Calculated properties

Q: What does r2SCAN+rVV10//rev-vdW-DF2 give for the reaction CH2CH* → CH2C* + H* on Ru(10-11) (remark: the same calculation in rev-vdW-DF2 missed its lab check)?
A: The ETS − EIS, with the adsorbed reactant as initial state is 0.16 eV.

Task: estimate the RPBE//rev-vdW-DF2 result for the reaction W((CH3)3CN)(N(CH3)2)* → W(N(CH3)2)* + (CH3)3CN* on Si-terminated tetragonal WSi2(112).
Answer: ETS − EIS, with the adsorbed reactant as initial state 1.96 eV

Q: What does RPBE//rev-vdW-DF2 give for the reaction Ir(C2H4)2(Cp)* → Ir(C2H4)2* + (Cp)* on Ir(111) (remark: the path may rise further; only an estimate, as no saddle converged; the reactant is unbound in this method, so this means little)?
A: The ETS − EIS, with the adsorbed reactant as initial state is 0.76 eV.

Task: estimate the RPBE//rev-vdW-DF2 result for the reaction Mo(CH2CHCH2)* → Mo* + CH2CHCH2* on Mo(321) (remark: the barrier may be too low, as DFT didn't follow the whole path).
Answer: ETS − EIS, with the adsorbed reactant as initial state 0.68 eV

Task: estimate the r2SCAN+rVV10//rev-vdW-DF2 result for the reaction AlH(N(CH3)2)* → AlH* + N(CH3)2* on Al-terminated θ-CuAl2(001) (remark: the same calculation in rev-vdW-DF2 missed its lab check; the surface itself rearranges).
Answer: ETS − EIS, with the adsorbed reactant as initial state 1.15 eV

Q: What does RPBE//rev-vdW-DF2 give for the reaction Co(CH2CHCH2)* → Co(CH2CHCH)* + H* on Co(0001)?
A: The ETS − EIS, with the adsorbed reactant as initial state is 0.70 eV.

Q: What does optB88-vdW//rev-vdW-DF2 give for the reaction SiClI* → SiI* + Cl* on Si-terminated PtSi(011) (axes b < a < c) (remark: the same calculation in rev-vdW-DF2 missed its lab check)?
A: The ETS − EIS, with the adsorbed reactant as initial state is 0.40 eV.

Task: estimate the rev-vdW-DF2 result for the dissociation of adsorbed Ta(NH2)(HF)F2 to adsorbed Ta(NH2)F2 and HF on N-terminated ε-TaN(10-11) (remark: this method missed its lab check; a reactant or product has no intact minimum).
Answer: ETS − EIS, with the adsorbed reactant as initial state 0.11 eV

Q: What does rev-vdW-DF2 give for CH3CN(ads) → CH2CN(ads) + H(ads) on CoSi(100) with mixed Co/Si termination (remark: this method missed its lab check)?
A: The ETS − EIS, with the adsorbed reactant as initial state is 1.07 eV and the apparent activation energy relative to the gas-phase reactant is -0.24 eV.

Task: estimate the optB88-vdW//rev-vdW-DF2 result for the reaction Rh(C2H4)2(Cp)* → Rh(cyclo[CCHCHCHCH])(C2H4)2* + H* on Rh(111) precovered with 5.7 NH per nm² (1.57 nm² cell) (remark: the same calculation in rev-vdW-DF2 missed its lab check on clean surfaces' barriers).
Answer: ETS − EIS, with the adsorbed reactant as initial state 0.98 eV

Task: estimate the RPBE//rev-vdW-DF2 result for the reaction Sc(C2H5)Cp2* → ScCp2* + C2H5* on Al/Sc-terminated Al3Sc(111) (remark: the saddle has no imaginary mode on a rigid slab).
Answer: ETS − EIS, with the adsorbed reactant as initial state 0.00 eV

Task: estimate the RPBE//rev-vdW-DF2 result for the CH2C(CH2)NC(CH3)NC(CH2)CH2* → CH2C(CH)NC(CH3)NC(CH2)CH2* + H* step on the Ni-terminated δ-Ni2Si(100) slab (axes b < a < c).
Answer: ETS − EIS, with the adsorbed reactant as initial state 0.99 eV

Q: What does RPBE//rev-vdW-DF2 give for the reaction TiHF* → TiF* + H* on N/Ti-terminated TiN(100)?
A: The ETS − EIS, with the adsorbed reactant as initial state is 1.57 eV.

Task: estimate the rev-vdW-DF2 result for CH3CHO(ads) → CH3CO(ads) + H(ads) on RhAl(110) with mixed Al/Rh termination (remark: this method missed its lab check).
Answer: ETS − EIS, with the adsorbed reactant as initial state 0.41 eV and apparent activation energy relative to the gas-phase reactant -0.63 eV

Task: estimate the r2SCAN+rVV10//rev-vdW-DF2 result for the I2(a) → 2 I(a) step on a CoSi2(111) slab with Si termination (remark: the same calculation in rev-vdW-DF2 missed its lab check; the path may rise further; only an estimate, as no saddle converged).
Answer: ETS − EIS, with the adsorbed reactant as initial state 0.01 eV and apparent activation energy relative to the gas-phase reactant -1.19 eV

Q: What does rev-vdW-DF2 give for the splitting of adsorbed CH3CCH into adsorbed CH2CCH and one hydrogen adatom on the silicon-terminated (10-11) plane of hexagonal MoSi2 (remark: this method missed its lab check)?
A: The ETS − EIS, with the adsorbed reactant as initial state is 0.61 eV and the apparent activation energy relative to the gas-phase reactant is -2.01 eV.